Computed values

| Crystal | Symmetry | Case | Theory | Remark | Result |
|---|---|---|---|---|---|
| RuCo | C2/m | +2.25% uniaxial deformation along [010], cell otherwise fixed | MACE-MPA-0 (machine-learned potential) | - | strain-induced change in total energy 7.756 meV per atom; uniaxial stress (+ tensile, − compressive) 8.684 GPa |
| Ag6SnSb | Pmm2 | biaxially strained by +1% in the (001) plane | DFT-PBEsol | doubtful | strain-induced change in total energy 1.408 meV per atom |